First-principles data

With transition-state theory on rev-vdW-DF2//r²SCAN+rVV10, we obtain for tricarbonyl(trimethylenemethane)ruthenium adsorbed on a full inhibitor layer of bis(dimethylamino)dimethylsilane (bound by SiMe2(NMe2)2 → SiC4H12N* + C2H6N*; 1.1 per nm²), less one molecule per cell, on bare TiN(100) (1.78 nm² cell) (remark: not checked against measurements; its electronic state is in doubt; the adsorbed precursor has a lower state, perhaps behind a barrier; with estimated vibrations) a Arrhenius activation energy of molecular desorption (250 °C) of 0.72 eV, a log10 of the rate constant of molecular desorption in s⁻¹ (150 °C) of 11.1 and a log10 of the rate constant of molecular desorption in s⁻¹ (250 °C) of 12.7.
With transition-state theory on HSE06-D3(BJ)//r²SCAN+rVV10, we obtain for trimethylamine adsorbed on a-HfO2 (6.7 OH/nm²) (in-plane cell area 1.19 nm²) (remark: not checked against measurements; one patch of a glass that a learned potential made) a Arrhenius activation energy of molecular desorption (250 °C) of 1.08 eV, a log10 of the rate constant of molecular desorption in s⁻¹ (150 °C) of 4.3, a log10 of the rate constant of molecular desorption in s⁻¹ (250 °C) of 6.8, a log10 of the rate constant of molecular desorption in s⁻¹ (350 °C) of 8.5 and a log10 of the rate constant of molecular desorption in s⁻¹ (450 °C) of 9.6.
Calculations on RuO4 adsorbed on a full inhibitor layer of butylphosphonic acid (bound by BuPO3H2 → PC4H10O3* + ½ H2; 5.4 per nm²) on clean Cu(111) surface (in-plane cell area 1.48 nm²) with transition-state theory on rev-vdW-DF2//r²SCAN+rVV10 (remark: not checked against measurements; the adsorbed precursor is ionized, so this holds only at about one per cell; with estimated vibrations) yield a Arrhenius activation energy of molecular desorption (250 °C) of 0.27 eV, a log10 of the rate constant of molecular desorption in s⁻¹ (150 °C) of 12.1 and a log10 of the rate constant of molecular desorption in s⁻¹ (250 °C) of 12.8.
With transition-state theory on r²SCAN+rVV10, we obtain for bis(ethylcyclopentadienyl)ruthenium adsorbed on a full inhibitor layer of butyltrihydroxysilane (bound by Si(nBu)(OH)3 + NH2* → SiC4H11O3* + NH3; 3.4 per nm²), less one molecule per cell, on a-Si3N4 with 4.3 NH2/nm² and 4.3 NH/nm² (in-plane cell area 1.16 nm²) (remark: not checked against measurements; one patch of a glass that a learned potential made; the reference layer relaxed to a lower form; the slab has a lower form; with estimated vibrations) a Arrhenius activation energy of molecular desorption (250 °C) of 1.14 eV, a log10 of the prefactor of molecular desorption in s⁻¹ (250 °C) of 18.2, a log10 of the rate constant of molecular desorption in s⁻¹ (150 °C) of 4.6, a log10 of the rate constant of molecular desorption in s⁻¹ (250 °C) of 7.3 and a log10 of the rate constant of molecular desorption in s⁻¹ (350 °C) of 9.0.
Calculations on TaCl5 adsorbed on bare W(110) (1.13 nm² cell) with transition-state theory on rev-vdW-DF2//r²SCAN+rVV10 (remark: this method missed its lab check on desorption) yield a Arrhenius activation energy of molecular desorption (250 °C) of 3.96 eV, a log10 of the rate constant of molecular desorption in s⁻¹ (150 °C) of -29.6, a log10 of the rate constant of molecular desorption in s⁻¹ (250 °C) of -20.6, a log10 of the rate constant of molecular desorption in s⁻¹ (350 °C) of -14.5 and a log10 of the rate constant of molecular desorption in s⁻¹ (450 °C) of -10.1.
With transition-state theory on r²SCAN+rVV10, we obtain for tetrakis(dimethylamido)hafnium adsorbed on a full inhibitor layer of trichloro(propyl)silane (bound by Si(nPr)Cl3 → SiC3H7Cl* + 2 Cl*; 1.3 per nm²) on bare Ru(0001) (1.57 nm² cell) (remark: not checked against measurements; the inhibitors move aside, over an unknown barrier; with estimated vibrations) a Arrhenius activation energy of molecular desorption (250 °C) of 1.91 eV, a log10 of the prefactor of molecular desorption in s⁻¹ (250 °C) of 23.6, a log10 of the rate constant of molecular desorption in s⁻¹ (150 °C) of 0.8, a log10 of the rate constant of molecular desorption in s⁻¹ (250 °C) of 5.2 and a log10 of the rate constant of molecular desorption in s⁻¹ (350 °C) of 8.1.
Calculations on tetrakis(dimethylamido)hafnium adsorbed on a full inhibitor layer of bis(dimethylamino)dimethylsilane (bound by SiMe2(NMe2)2 + H* → SiC4H12N* + C2H7N; 2.1 per nm²), less one molecule per cell, on a-SiO2 (4.1 OH/nm²) (in-plane cell area 1.45 nm²) with transition-state theory on ωB97M-V//r²SCAN+rVV10 (remark: not checked against measurements; one patch of a glass that a learned potential made; the reference layer relaxed to a lower form; the slab has a lower form; with estimated vibrations) yield a Arrhenius activation energy of molecular desorption (250 °C) of 0.77 eV, a log10 of the rate constant of molecular desorption in s⁻¹ (150 °C) of 9.9, a log10 of the rate constant of molecular desorption in s⁻¹ (250 °C) of 11.7 and a log10 of the rate constant of molecular desorption in s⁻¹ (350 °C) of 12.9.
Calculations on bis(ethylcyclopentadienyl)ruthenium adsorbed on a full inhibitor layer of acetic acid (bound by AcOH + OH* → C2H3O2* + H2O; 5.4 per nm²) on a-Al2O3 (7.2 OH/nm²) (in-plane cell area 1.11 nm²) with transition-state theory on r²SCAN+rVV10 (remark: not checked against measurements; crowded by its periodic images; one patch of a glass that a learned potential made; the reference layer relaxed to a lower form; the slab has a lower form; with estimated vibrations) yield a Arrhenius activation energy of molecular desorption (250 °C) of 0.71 eV, a log10 of the prefactor of molecular desorption in s⁻¹ (250 °C) of 18.2, a log10 of the rate constant of molecular desorption in s⁻¹ (150 °C) of 9.8, a log10 of the rate constant of molecular desorption in s⁻¹ (250 °C) of 11.4 and a log10 of the rate constant of molecular desorption in s⁻¹ (350 °C) of 12.5.